DFT results

1. cubic PtAg₃ (Pm3̄m, #221): r2SCAN heat of formation -0.02 eV per atom
2. AlPO4 (P21): HSE06 heat of formation -2.78 eV per atom [observed: AlPO4 (phase not stated): formation enthalpy = -1733.8 kJ/mol (single crystal, 298 K)]
3. cubic LiCdIrH₆ (F4̄3m, #216): HSE06 heat of formation -0.30 eV per atom
4. orthorhombic Ca₂PdPtGe₆ (Amm2, #38): PET-OMat-S (machine-learned potential) heat of formation -0.54 eV per atom
5. hexagonal Ta₃CN₂ (P6̄2m, #189): WC (remark: doubtful: it includes the strain energy of another functional's geometry) heat of formation -1.02 eV per atom
6. orthorhombic NiAsS (Pmn2₁, #31): LDA heat of formation -0.48 eV per atom
7. Mo3S4SeTe (Cm): r2SCAN+D3(BJ) heat of formation -0.88 eV per atom
8. orthorhombic WTaAl₂ (Cmmm, #65): LDA heat of formation -0.06 eV per atom
9. trigonal Fe₇Al₂ (P3̄m1, #164): r2SCAN-L heat of formation -0.20 eV per atom
10. monoclinic TaNb₅N₃ (Cm, #8): HSE06 heat of formation -1.06 eV per atom
11. trigonal Ba₂CaSe₃ (P3̄m1, #164): r2SCAN heat of formation -2.33 eV per atom
12. CaAu2Ge2 (I4/mmm): r2SCAN heat of formation -0.46 eV per atom
13. rhombohedral ScGaCO (R3̄m, #166): LDA (remark: doubtful: it includes the strain energy of another functional's geometry) heat of formation -1.57 eV per atom
14. orthorhombic Ta₃NbAu₆ (Amm2, #38): r2SCAN heat of formation -0.09 eV per atom
15. rhombohedral Ti₂Ru₃Sb₂ (R3m, #160): r2SCAN+SOC heat of formation -0.65 eV per atom
16. Rb2LiRhBr6 (P-3m1): PET-OMAD-S (machine-learned potential) heat of formation -1.33 eV per atom